Calculated properties

* amorphous WO3, reaction W-O + HF → W-F + H-O of one molecule with one W-O bond, at one 1.93 Å bond picked as typical, with the attacked W bonded to 6 O, and the leaving O to 2 W at an angle of 109° to the bond: PBE0-D3(BJ) on r²SCAN+rVV10 geometries (remark: the same calculation in r2SCAN+rVV10 missed its lab check on reaction energies; a learned potential made the glass; its cells are open ones, with large voids; the search is unsure in glasses with a metal; the attacked bond doesn't fully break) net reaction energy E_rxn (reference: molecule in vacuum and empty glass matrix, negative values favorable) -0.13 eV
* AlTi2C [P63/mmc], He(i) migration: PBEsol on rescaled r²SCAN geometries (remark: not checked against measurements) Em (3D diffusion, without ZPE) 3.77 eV, ZPE-corrected 3D migration barrier (ZPE from r2SCAN) 3.83 eV
* reaction RuHCl(CO)3* + H* → RuCl(CO)3* + H2* on the Al/Ru-terminated RuAl(110) surface: optB88-vdW//rev-vdW-DF2 (remark: this method puts whole depositions too far uphill) reaction energy E_rxn, non-interacting separate adsorbates -0.02 eV
* magnesia, sodium–titanium complex (Na(Mg)–Ti(Mg)), charge +1, atom: Na with 6 O at 2.18 to 2.24 Å, part of the defect: r2SCAN QTAIM atomic charge of Na in the ground state 0.82 e
* osmium monosilicide [Pm-3m], free-standing (110) slab, 3.95 nm thick,, 19 atomic layers: RPBE on rescaled r²SCAN geometries (remark: this method missed its lab check on elements' work functions) WF 4.93 eV
* amorphous InGaZnO4 with 6.9 OH per nm², band of the O-H stretch of weakly hydrogen-bonded OH bonded to two Zn (one mode per cell) at the reacting site after the step O-H* + SiH3(NiPr2) → O-SiH3* + HNiPr2, 1.2 nm² cell: rev-vdW-DF2 (remark: one small patch, and a learned potential made the glass; the product may have lower forms) average length of the bonds undergoing the stretching vibration 0.983 Å
* tantalum monocarbide [Fm-3m], in tension along [110], other stresses relaxed: r2SCAN (remark: past the first instability in r2SCAN) relative change in volume ΔV/V0 under 40% tensile strain 21.2 %, relative change in volume ΔV/V0 under 42.5% tensile strain 22.8 %, relative change in volume ΔV/V0 under 45% tensile strain 24.2 %
* (2×1)-reconstructed Ge(100) surface with one OH/H pair on every dimer and all OH on the same side of the row, etch step (*Ge)2(*GeH)Ge(OH) + H2O(g) + H2O(g) → (*Ge)(*GeH)Ge(OH)2 + *GeH + H2O(g) (H2O breaking the Ge-Ge back bond, with a second H2O as the proton's relay), at the Ge that starts bonded to O at 1.80, Ge at 2.44, Ge at 2.45 and Ge at 2.52 Å, whose 2.45 Å bond breaks, 1.28 nm² cell: r²SCAN+rVV10 ZPE correction to the activation energy from the adsorbed state -0.13 eV, ZPE correction to the transition-state energy relative to the separated reactants 0.06 eV, E_coads(with ZPE) − E_coads(without ZPE) for both molecules before reaction 0.19 eV, zero-point energy correction to the reaction energy from separated reactants to separated products 0.00 eV
* an N vacancy near the interface of Si3N4 on Si(111), 5.4 Å into the amorphous Si3N4 from interface 1, at a site bonded to 3 Si, Fermi level at the VBM of Si, against N2 molecules: HSE06 (remark: one site in one model; not checked against measurements) E^f (q = +1) 2.72 eV, E^f (q = 0) 4.05 eV
* SnSSe (Se-Sn-S upward) on SnS2, AbC BaC stacked heterobilayer, sites lettered from the bottom, anions in capitals, strained to a common lattice: HSE06 on r²SCAN+rVV10 geometries (remark: not checked against measurements) calculated band gap Eg 1.4 eV
* reaction [TeO(OH)2(H2O)] + C2H2O4 ⇌ [Te(C2HO4)(OH)3] + H2O in aqueous solution, ligand, in any protonation state: oxalate: PBE0-D3(BJ)/SMD//B3LYP-D4 with no outer waters (remark: not checked against measurements, and ωB97M-V/SMD's mean absolute error on binding constants is 9.3 log units) common logarithm of the reaction equilibrium constant at 25 °C 5.7
* aqueous [Ni(C2H8N2)3]²⁺, octahedral, triplet, ligand bound by 6 amine N; ligand, in any protonation state: ethylenediamine: B3LYP-D4/C-PCM with no outer waters highest normal-mode frequency (harmonic) 3559 cm⁻¹